complex-formation step [Co(H$_2$O$_2$)(O$_2$)(H$_2$O)$_4$]⁺ + HO$_2$⁻ → [Co(HO$_2$)(H$_2$O$_2$)(O$_2$)(H$_2$O)$_3$] + H$_2$O in aqueous medium, ligand, in any protonation state: peroxide | PBE0-D3(BJ)/SMD//B3LYP-D4 with no outer waters (remark: the same calculation in ωB97M-V/SMD missed its lab check; the method's mean absolute error on like measurements is 8.8 log units; a ligand is largely a radical, so the oxidation state is only formal) | log10 of the stability constant at 25 °C: 11.1
reaction [Al(C$_2$H$_5$NO$_2$)(OH)(H$_2$O)$_4$]²⁺ + C$_2$H$_4$NO$_2$⁻ ⇌ [Al(C$_2$H$_4$NO$_2$)$_2$(H$_2$O)$_2$]⁺ + 3 H$_2$O in aqueous solution, ligand, in any protonation state: glycinate | PBE0-D3(BJ)/SMD//B3LYP-D4 with 12 explicit outer waters (remark: the same calculation in ωB97M-V/SMD missed its lab check; the method's mean absolute error on like measurements is 2.2 log units) | log10 of the stability constant at 25 °C: 10.0
reaction [Cu(H$_2$O)$_6$]²⁺ + C$_2$H$_2$N$_3$⁻ ⇌ [Cu(C$_2$H$_2$N$_3$)(H$_2$O)$_4$]⁺ + 2 H$_2$O in aqueous solution, ligand, in any protonation state: 1,2,3-triazole | PBE0-D3(BJ)/SMD//B3LYP-D4 with 12 explicit outer waters (remark: the same calculation in ωB97M-V/SMD missed its lab check; the method's mean absolute error on like measurements is 2.2 log units) | log10 of the stability constant at 25 °C: 9.6
solution-phase equilibrium H$_3$SiO$_4$⁻ + [Cu(H$_2$O)$_6$]²⁺ ⇌ [Cu(H$_3$SiO$_4$)(H$_2$O)$_5$]⁺ + H$_2$O (solvent: water), ligand, in any protonation state: silicate | PBE0-D3(BJ)/SMD//B3LYP-D4 with no outer waters (remark: the same calculation in ωB97M-V/SMD missed its lab check; the method's mean absolute error on like measurements is 8.8 log units) | log10 of the stability constant at 25 °C: 13.0
the aqueous equilibrium [Zn(H2O)6]²⁺ + H2NSO3⁻ ⇌ [Zn(H2NSO3)(H2O)5]⁺ + H2O, ligand, in any protonation state: sulfamate | ωB97M-V/SMD//B3LYP-D4 with 12 explicit outer waters plus a DLPNO-CCSD(T) correction found without them (remark: the same calculation in ωB97M-V/SMD missed its lab check; the method's mean absolute error on like measurements is 2.3 log units; a structure keeps a stray imaginary mode) | log10 of the stability constant at 25 °C: 1.9
reaction of [Ni(H$_2$O)$_6$]²⁺ with H$_2$P$_2$O$_7$²⁻ in water to give [Ni(H$_2$P$_2$O$_7$)(H$_2$O)$_5$] and H$_2$O, ligand, in any protonation state: pyrophosphate | ωB97M-V/C-PCM//B3LYP-D4 with no outer waters (remark: the same calculation in ωB97M-V/SMD missed its lab check) | log10 of the stability constant at 25 °C: 17.6
aqueous-phase ligand substitution step [Pt(NH$_3$)$_3$(H$_2$O)]²⁺ + NH$_3$ ⇄ [Pt(NH$_3$)$_4$]²⁺ + H$_2$O | ωB97M-V/SMD//B3LYP-D4 with 12 explicit outer waters plus a DLPNO-CCSD(T) correction found without them (remark: the same calculation in ωB97M-V/SMD missed its lab check; the method's mean absolute error on like measurements is 2.3 log units) | log10 of the stability constant at 25 °C: 11.0
reaction [Fe(H$_2$O)$_6$]³⁺ + C$_3$H$_4$N$_2$ ⇌ [Fe(C$_3$H$_4$N$_2$)(H$_2$O)$_5$]³⁺ + H$_2$O in aqueous solution, ligand, in any protonation state: imidazole | r2SCAN-D4/SMD//B3LYP-D4 with 12 explicit outer waters (remark: the same calculation in ωB97M-V/SMD missed its lab check; the method's mean absolute error on like measurements is 1.9 log units) | log10 of the stability constant at 25 °C: 3.0